optB88-vdW//rev-vdW-DF2 run on reaction Ru(cyclo[C(CH(CH3)2)CHCHC(CH2)CHCH])(tmm)* → Ru(tmm)* + cyclo[C(CH(CH3)2)CHCHC(CH2)CHCH]* on Ru(0001), tmm: trimethylenemethane (remark: this method puts whole depositions too far uphill) finished: reaction energy relative to isolated adsorbed species, without coadsorbate interactions = -0.29 eV
RPBE//rev-vdW-DF2 run on BCl* → B* + Cl* on Mo(111) (remark: not checked against measurements) finished: reaction energy relative to isolated adsorbed species, without coadsorbate interactions = -0.75 eV